Calculated properties

GaAl₂N₃ (Immm) ((001) in-plane biaxial strain of -2%) was studied in PBE, where its average volume per atom equals 8.6 A^3/atom.
A two-dimensional (2D) nanosheet of CdHgBr₄ (+0.8% in-plane uniaxial strain perpendicular to the shortest lattice vector) was studied in PBE, where its m_e* equals 0.48 m₀.
Co3Pt2Cu3 (P4mm) (-2% biaxial strain in the (001) plane) was studied in EAM (force field), where its ΔE vs. the undeformed cell equals 4.355 meV per atom and its mean in-plane normal stress in the tension-positive convention equals -3.169 GPa.
Within r2SCAN, SnSi₅ (C2/m) is found to have a calculated energy gap of 0.49 eV.